First-principles data

Crystal	Symmetry	Functional	Result
BaSrHgAs2	Cmc21	r2SCAN+rVV10	density of states effective mass for electrons 0.14 m₀; effective DOS N_c (T = 300 K) 1.3e+18 per cm³; energy separation between the two lowest conduction bands 0.77 eV; hole effective mass m_h* 0.32 m₀; density of states effective mass of holes 0.40 m₀; effective valence band density of states (300 K) 6.2e+18 per cm³
trigonal BaCaAu₂In₂	P-3m1, No. 164	DFT-r2SCAN	shear modulus 15.9 GPa; E 42.9 GPa; Poisson's ratio 0.35; density ρ 8.05 g/cm3; bulk modulus (K) 45.0 GPa; Ranganathan–Ostoja-Starzewski anisotropy index 0.99
cubic Mn₇O₁₂	Im-3, No. 204	r2SCAN+U	interband contribution to ε_2 at 0.5 eV 2.6; interband contribution to ε_2 at 0.75 eV 1.4; interband contribution to ε_2 at 1 eV 2.1; interband contribution to ε_2 at 1.25 eV 3.5; interband contribution to ε_2 at 1.5 eV 4.2; interband contribution to ε_2 at 2 eV 4.3
Sr2InPuO6	P21/c	DFT-r2SCAN	unsigned on-site spin magnetic moment (Pu, w/ SOC) 2.56 μ_B; total m_s (with SOC) 2.84 μB per formula unit
trigonal Pa₂CH₂	P-3m1, No. 164	DFT-r2SCAN	zz component of the C electric-field-gradient tensor in its principal axis system -0.15 ×10²¹ V/m²; EFG asymmetry parameter η at the C site 0.00; zz component of the H electric-field-gradient tensor in its principal axis system 0.04 ×10²¹ V/m²
monoclinic Mg₄Au₂Ga₅	P2/m, No. 10	DFT-r2SCAN	heat of formation -0.26 eV/atom
TiNbRhAu	P4mm	DFT-r2SCAN	Ti 3d orbital occupancy per atom 2.9; centroid of the occupied Ti 3d PDOS (E_F = 0) -1.96 eV; Nb 4d orbital occupancy per atom 4.2; centroid of the occupied Nb 4d PDOS (E_F = 0) -2.29 eV; Rh 4d orbital occupancy per atom 8.2; centroid of the occupied Rh 4d PDOS (E_F = 0) -3.22 eV
monoclinic K₂ThSnS₄	P2/m, No. 10	r2SCAN+rVV10	K 3p orbital occupancy per atom 6.0; mean energy of the filled potassium 3p states measured from the valence band edge -13.89 eV; Th 6d orbital occupancy per atom 2.3; Th 5f orbital occupancy per atom 0.6; mean energy of the filled thorium 5f states measured from the valence band edge -2.10 eV; Sn 5s orbital occupancy per atom 1.9